DFT results

Hf2SbSe2 (R-3m) / r2SCAN+rVV10 / mean Bader effective charge QB of Hf: 1.82 e / mean Bader effective charge QB of Sb: -1.51 e / mean Bader effective charge QB of Se: -1.06 e
AgCuHgSnTe4 (I-4) / r2SCAN+rVV10 / C16: -0.5 GPa
Cs4HgP2S8 (P-1) / r2SCAN+rVV10 / mean atomic volume: 30.5 A^3/atom
Ba2Sr3As3 (P63/mcm) / r2SCAN+rVV10 / crystal density: 4.65 g cm⁻³
RbKMn2Br6 (C2/c) / r2SCAN+U+rVV10 / mean atomic spin moment of manganese including its induced spin density: 5 μB
SrAg5Te4 (Immm) / r2SCAN+rVV10 / unscreened plasma frequency: 2.25 eV / Fermi-surface rms average of vF: 3.39 ×10⁵ m/s / resistivity–mean free path product (ρλ): 36.9 ×10⁻¹⁶ Ω m² / lowest free-carrier plasma energy: 1.62 eV / largest intraband plasma frequency: 2.78 eV / best-axis ρλ: 28.2 ×10⁻¹⁶ Ω m²
MgAg2Au5 (I4/mmm) / DFT-r2SCAN / C11: 154 GPa / C12: 110 GPa / C13: 115 GPa / C33: 157 GPa / C44: 43.7 GPa / C66: 33.7 GPa
RbNa2Te2 (P21/m) / r2SCAN+rVV10 / mean Bader effective charge QB of Rb: 0.79 e / mean Bader effective charge QB of Na: 0.82 e / mean Bader effective charge QB of Te: -1.22 e